Computed values

[r2SCAN meta-GGA] Y4Ti2Nb2O15 (No. 44): hole effective mass along b = 1.9 m0, hole effective mass along the a axis = 2.9 m0, c-axis hole effective mass = 4.4 m0
[r2SCAN meta-GGA] BaSr2(AsO4)2 (No. 166): hole effective mass in the ab plane = 8.3 m0, c-axis hole effective mass = 3.1 m0
[r2SCAN meta-GGA] Ba7Nb3O15 (No. 1): hole effective mass m_h* at 2° from [100] = 6.6 m0, hole mass 21° off [01−1] = 25 m0, hole mass 21° off [1−1−1] = 46 m0
[r2SCAN+rVV10] C26H36Br2N4O6 (No. 2): hole effective mass m_h* at 11° from [100] = 13 m0, hole effective mass at 16° from the normal to the ac plane = 34 m0
[r2SCAN+U] NaLiUCl6 (No. 163): hole effective mass in the ab plane = 14 m0
[r2SCAN meta-GGA] Na2Sr3PuO6 (No. 12): effective hole mass along a direction tilted 14° from the normal to the a–b plane = 9.5 m0, hole effective mass m_h* at 14° from [100] = 19 m0, hole effective mass along b = 26 m0
[r2SCAN+rVV10] TlPdUSe3 (No. 63): hole effective mass along the a axis = 1.6 m0, hole effective mass along b = 2.6 m0, c-axis hole effective mass = 3.9 m0
[r2SCAN+U] KFeCr2O8 (No. 12): hole effective mass along b = 2.1 m0, hole effective mass m_h* at 8° from [100] = 4.1 m0, effective hole mass along a direction tilted 8° from the normal to the a–b plane = 32 m0
[r2SCAN+rVV10] K2ThSnS4 (No. 10): hole effective mass m_h* at 6° from [100] = 0.31 m0, hole effective mass along b = 1.3 m0, effective hole mass along a direction tilted 6° from the normal to the a–b plane = 3.2 m0
[r2SCAN meta-GGA] Rb3Lu(AsO4)2 (No. 164): hole effective mass in the ab plane = 4.9 m0, c-axis hole effective mass = 2.7 m0
[r2SCAN+U] CaWSbO6 (No. 15): hole effective mass m_h* at 9° from [100] = 4.4 m0, effective hole mass along a direction tilted 9° from the normal to the a–b plane = 13 m0, hole effective mass along b = 16 m0
[r2SCAN+rVV10] Na2TmSbTe4 (No. 10): hole effective mass m_h* at 9° from [100] = 0.17 m0, effective hole mass along a direction tilted 9° from the normal to the a–b plane = 0.80 m0, hole effective mass along b = 0.84 m0
[r2SCAN+U] MnMoF5 (No. 15): c-axis hole effective mass = 1.9 m0, hole effective mass perpendicular to the bc plane = 12 m0, hole effective mass along b = 17 m0
[r2SCAN+rVV10] Ag2AmBr8 (No. 12): hole effective mass m_h* at 10° from the (100) normal = 0.83 m0, effective hole mass along a direction tilted 10° from the c axis = 4.6 m0, hole effective mass along b = 8.9 m0
[r2SCAN+rVV10] Ba2SrSb2 (No. 164): hole effective mass in the ab plane = 1.2 m0, c-axis hole effective mass = 0.17 m0
[r2SCAN+rVV10] Ge2SeS (P21/m): effective hole mass along a direction tilted 4° from the c axis = 0.46 m0, hole effective mass along b = 1.7 m0, hole effective mass m_h* at 4° from the (100) normal = 1.8 m0
[r2SCAN+rVV10] Rb2Hg2PdCl8 (No. 12): effective hole mass along a direction tilted 2° from the c axis = 4.9 m0, hole effective mass along b = 8.9 m0, hole effective mass m_h* at 2° from the (100) normal = 34 m0
[r2SCAN+U+rVV10] CsCrCl3 (No. 15): hole effective mass along b = 9.0 m0, hole effective mass m_h* at 4° from [100] = 9.9 m0
[r2SCAN+rVV10] olivine-type Ca2SnS4: hole effective mass along the a axis = 1.0 m0, hole effective mass along b = 1.2 m0, c-axis hole effective mass = 2.4 m0
[r2SCAN+rVV10] Rb2TcBr5F (No. 107): hole effective mass in the ab plane = 3.2 m0, c-axis hole effective mass = 3.0 m0
[r2SCAN meta-GGA] RhPSe (No. 61): hole effective mass along b = 0.31 m0, c-axis hole effective mass = 0.68 m0, hole effective mass along the a axis = 0.94 m0
[r2SCAN+rVV10] CsLiIn2Cl8 (No. 148): hole effective mass in the ab plane = 5.7 m0, c-axis hole effective mass = 9.7 m0
[r2SCAN+rVV10] C28H28Br2N4O10Zn (No. 2): hole effective mass along the a axis = 2.3 m0, m_h* (8° from b) = 25 m0
[r2SCAN meta-GGA] Mn2GeS4 (No. 62): hole effective mass along b = 0.46 m0, c-axis hole effective mass = 1.6 m0